DFT results

Ti2Fe2Ir2GaAl [P-4m2]
functional: r2SCAN
gap slope with pressure: 2.4 meV/GPa
calculated gap slope with log volume: -0.55 eV
calculated least direct gap slope with log volume: -0.53 eV
hydrostatic bulk modulus: 232 GPa

SbCl2F5 [P-1]
functional: r2SCAN+rVV10
gap slope with pressure: 58.4 meV/GPa
calculated gap slope with log volume: -0.64 eV
calculated least direct gap slope with log volume: -1.12 eV
hydrostatic bulk modulus: 10.9 GPa

BaPtF6 [R-3m]
functional: r2SCAN
gap slope with pressure: 6.3 meV/GPa
calculated gap slope with log volume: -0.36 eV
calculated least direct gap slope with log volume: -0.77 eV
hydrostatic bulk modulus: 57.0 GPa

Be2TeS [I-42d]
functional: r2SCAN
gap slope with pressure: -23.3 meV/GPa
calculated gap slope with log volume: 1.75 eV
calculated least direct gap slope with log volume: 1.75 eV
hydrostatic bulk modulus: 75.1 GPa

Ba2AlTaO6 [Fm-3m]
functional: r2SCAN
gap slope with pressure: 8.9 meV/GPa
calculated gap slope with log volume: -1.59 eV
calculated least direct gap slope with log volume: -1.59 eV
hydrostatic bulk modulus: 178 GPa

MgCd3O4 [Cmmm]
functional: r2SCAN
gap slope with pressure: 12.9 meV/GPa
calculated gap slope with log volume: -1.94 eV
calculated least direct gap slope with log volume: -1.94 eV
hydrostatic bulk modulus: 151 GPa

K4GeO3(NH2)2 [P21/c]
functional: r2SCAN
gap slope with pressure: 164 meV/GPa
calculated gap slope with log volume: -4.35 eV
calculated least direct gap slope with log volume: -4.48 eV
hydrostatic bulk modulus: 26.5 GPa

C8H16N2O6Zn [P21/c]
functional: r2SCAN+rVV10
gap slope with pressure: -120 meV/GPa
calculated gap slope with log volume: 2.27 eV
calculated least direct gap slope with log volume: 1.58 eV
hydrostatic bulk modulus: 18.9 GPa

Na2CoSi4O10 [P-1]
functional: r2SCAN+U
gap slope with pressure: -3.8 meV/GPa
calculated gap slope with log volume: 0.17 eV
calculated least direct gap slope with log volume: -0.01 eV
log moment slope with log volume: 0.00
hydrostatic bulk modulus: 44.7 GPa

Rb3NaMo2O8 [P-3m1]
functional: r2SCAN
gap slope with pressure: -5.1 meV/GPa
calculated gap slope with log volume: 0.15 eV
calculated least direct gap slope with log volume: 0.15 eV
hydrostatic bulk modulus: 29.1 GPa

CsCoCl3 [P63/mmc]
functional: r2SCAN+U+rVV10
gap slope with pressure: -63.7 meV/GPa
calculated gap slope with log volume: 1.40 eV
calculated least direct gap slope with log volume: 1.36 eV
log moment slope with log volume: 0.04
hydrostatic bulk modulus: 21.9 GPa

Tl2CeS3 [C2/m]
functional: r2SCAN+rVV10
gap slope with pressure: -47.3 meV/GPa
calculated gap slope with log volume: 1.90 eV
calculated least direct gap slope with log volume: 1.90 eV
hydrostatic bulk modulus: 40.2 GPa